DFT results

crystal  symmetry  case  theory  V/N [A^3/atom]
Ru2PtAl3  Cmmm  pressurized to 3 GPa  r2SCAN  13.3
CaZrN2  R-3m  -  r2SCAN  13.3